Simulation summary

Formula & Symmetry & Theory & Computed Tran–Blaha modified Becke–Johnson (TB-mBJ) electronic band gap [eV] \\
\hline
SnMgP2 & No. 122 & mBJ & 2.13 \\
Mg2TaN3 & C2/m & mBJ & 2.21 \\
AlHg2NaBr6 & No. 1 & mBJ & 3.81 \\